Computed values

Within r2SCAN+rVV10, Zn-Zr co-doped h-BN-like AlN (8.33% Zn, 8.33% Zr of cation sites), constrained to be planar (pinned to the wurtzite polymorph's (0001) surface mesh, biaxial in-plane strain of -1%, cation disorder from a single Al40Zn4Zr4N48 SQS) is found to have an effective coordination number of aluminum of 3.3, an average bond length lav of Al of 1.809 angstrom, an effective coordination number of zinc of 3.3, an average bond length lav of Zn of 1.911 angstrom, an effective coordination number of zirconium of 4.0 and an average bond length lav of Zr of 2.003 angstrom.

Within r2SCAN+rVV10, layered hexagonal (held flat) AlN with Mg on 8.33% of the cation sites and Hf on 8.33% of the cation sites (clamped to the wurtzite phase's (0001) plane at -2% biaxial strain, one quasi-random Al40Mg4Hf4N48 cell) is found to have an effective coordination number of aluminum of 3.3, an average bond length lav of Al of 1.790 angstrom, an effective coordination number of magnesium of 3.7, an average bond length lav of Mg of 1.936 angstrom, an effective coordination number of hafnium of 4.0 and an average bond length lav of Hf of 1.981 angstrom.

Li-P co-doped h-BN-like AlN (4.17% Li, 4.17% P of cation sites), constrained to be planar (0 GPa, Al44Li2P2N48 quasirandom supercell, single configuration) was studied in r2SCAN+rVV10, where its effective coordination number of aluminum equals 4.6, its average bond length lav of Al equals 1.938 angstrom, its effective coordination number of lithium equals 4.7, its average bond length lav of Li equals 2.045 angstrom, its effective coordination number of phosphorus equals 4.3 and its average bond length lav of P equals 1.747 angstrom.

Within r2SCAN+rVV10, rock salt AlN with Be on 4.17% of the cation sites and Zr on 4.17% of the cation sites (stress-free, one quasi-random Al44Be2Zr2N48 cell) is found to have an effective coordination number of aluminum of 5.9, an average bond length lav of Al of 2.023 angstrom, an effective coordination number of zirconium of 5.9, an average bond length lav of Zr of 2.128 angstrom, an effective coordination number of beryllium of 3.1 and an average bond length lav of Be of 1.766 angstrom.